First-principles data

KCr3S5 (C2/m), Mn substituting for Cr (site 1 of 4), 1 in 12 | DFT-PBEsol (remark: not the ground state; doubtful: it relaxed to a cell whose proportions differ from the given one's by over 8%) | total magnetic moment per cell 36.66 μB | maximum site-projected spin moment 3.483 μB
AgCo4Ta (F-43m), neutral cobalt vacancy, 24-atom cell | DFT (r2SCAN) | near-Fermi-level density of states (DOS, window half-width ≈ 0.4 eV) 0.840 states/eV per atom | degree of spin polarisation around EF -48.23 % | total magnetic moment per cell 21.6 μB | maximum site-projected spin moment 1.766 μB
NbCl3Br (C2/m) | DFT (LDA) | mean atomic volume 22.4 Å³/atom
In2AgSbTe2 (Cm), lead atom occupying an indium lattice site, 1 in 12 | DFT (r2SCAN) | unit-cell parameter a 8.012 Å | cell length b 13.75 Å | lattice constant c 7.654 Å | ⟨dNN⟩ (dopant site, 4-fold coordination) 3.086 Å | relative change in mean atomic volume 0.577 %
CoUAs2 (P4/nmm), (100) facet, 3.9 Å film | DFT (r2SCAN) | near-Fermi-level density of states (DOS, window half-width ≈ 0.2 eV) 0.984 states/eV per atom | degree of spin polarisation around EF 41.30 % | maximum site-projected spin moment 1.799 μB
CoPTe (P2_1/c), (001) facet, 11.5 Å film | hybrid DFT (HSE06) | EA 4.61 eV
Y2Pt3PdGe4 (P-4m2), neutral Ge vacancy (site 3 of 3), 30-atom cell, from the pure elements | hybrid DFT (HSE06) (remark: doubtful: it includes the strain energy of another functional's geometry) | energy of formation 2.35 eV
Ge5Si (C2), neutral silicon vacancy, 48-atom cell | DD-r2SCANH | calculated largest energy gap near the Fermi level 0.340 eV | calculated HOMO-LUMO energy gap ΔEHL 0.340 eV
aluminum monosulfide (AlS) (Pnnm) | DFT-PBEsol | mass per unit volume 2.171 g/cm^3 | mean NN distance 2.298 Å | unit-cell parameter a 5.380 Å | cell length b 9.328 Å | lattice constant c 3.599 Å | average bond length from Al to its 4 closest atoms 2.376 Å
AlIrF6 (R-3), neutral aluminum vacancy, 32-atom cell, from the pure elements | DFT (r2SCAN) | energy of formation 10.63 eV
AgRbS3, slab model of the (001) surface, about 10 Å thick (on the ordered crystal's own axes), with Te for the outermost S | DFT (r2SCAN) | ionization potential 4.93 eV
SiGe (P2_1/m), (010) facet, 7.8 Å film, hydrogen-capped | HISS | calculated bandgap energy 2.09 eV; vs measured: Si0.5Ge0.5 (alloy, amorphous): optical gap 1.43 eV (film, hydrogenated a-Si,Ge:H, about 50 at.% Ge, magnetron sputtered, Tauc plot)
Bi2O2Se (I4/mmm), Ru substituting for Bi, 3.85% Ru | DFT (r2SCAN) | total magnetic moment per cell 5 μB | maximum site-projected spin moment 3.324 μB
AlCuNi2 (Pmmm), (110) facet, 10.3 Å film | WC (remark: doubtful: it includes the strain energy of another functional's geometry) | γ_surf 1.84 J m⁻²
Sn2Li6SiF18 (P3) | optB88-vdW | electron effective mass 0.96 m0
Ta3NbV (C2/m) | vdW-DF2 | near-Fermi-level density of states (DOS, window half-width ≈ 0.4 eV) 1.428 states/eV per atom
YNi2SiP (I4mm) | DFT-PBEsol | lowest zone-center optical phonon frequency (negative if imaginary) 154.2 cm-1
Al2Ti6P (P-62m), neutral titanium vacancy (13-fold site), 54-atom cell, from the pure elements | DFT (r2SCAN) | energy of formation 3.02 eV
Zn7CuBa2 (P-4m2) | DFT-PBEsol (remark: doubtful: it relaxed to a cell whose proportions differ from the given one's by over 8%) | near-Fermi-level density of states (DOS, window half-width ≈ 0.4 eV) 0.616 states/eV per atom
Ni4Co (I4/m), (100) facet, 8.2 Å film | SevenNet-0 (machine-learned potential) | γ_surf 2.19 J m⁻²
cubic copper nitride, sodium atom occupying a copper lattice site, 1 in 24 | r2SCAN+D3(BJ) | substitution energy E_sub -0.28 eV
RuBaSbO6 (P312), neutral interstitial hydrogen atom, 27-atom cell | hybrid DFT (HSE06) | calculated HOMO-LUMO energy gap ΔEHL 1.067 eV | total magnetic moment per cell 8 μB | maximum site-projected spin moment 2.132 μB
SnAg4Pd (C2/m), (100) facet, 8.6 Å film | DFT-PBEsol | γ_surf 1.03 J m⁻²
ZrPt7Si2 (I4/mmm), (100) surface, 6.0 Å film | r2SCAN+rVV10 (remark: doubtful: it includes the strain energy of another functional's geometry) | γ_surf 2.39 J m⁻²
TaSe3 (P21/m), Cu substituting for Ta (site 2 of 2), 1 in 8 | rVV10 | substitution energy E_sub 3.18 eV
Al4NiLaGe2 (R-3m) | hybrid DFT (HSE06) | near-Fermi-level density of states (DOS, window half-width ≈ 0.2 eV) 0.169 states/eV per atom
GaCu3Hf2 (Fmmm), neutral hafnium vacancy (next to 8 Cu, 4 Ga and 2 Hf), 36-atom cell, from the pure elements | BEEF-vdW (remark: doubtful: it includes the strain energy of another functional's geometry) | energy of formation 2.10 eV
AgNiMg2 (Fm-3m), neutral nickel vacancy, 32-atom cell | DFT (r2SCAN) | near-Fermi-level density of states (DOS, window half-width ≈ 0.4 eV) 0.404 states/eV per atom
WMo2Al8 (C2/m), (100) surface, 4.5 Å film | DFT (r2SCAN) | mean NN distance 2.605 Å | height difference between the highest and lowest nuclei in the film 3.735 Å | min. internuclear distance 2.343 Å
HgRb2GeSe4 (I-4), (100) facet, 15.5 Å film | DFT (LDA) | calculated lowest direct band-gap energy E_dir 1.248 eV
Hf8Ti (P6/mmm) | r2SCAN+rVV10 | mean atomic volume 21.2 Å³/atom
ZnCd5S5Te (P3m1) | BEEF-vdW | calculated HOMO-LUMO energy gap ΔEHL 0.000 eV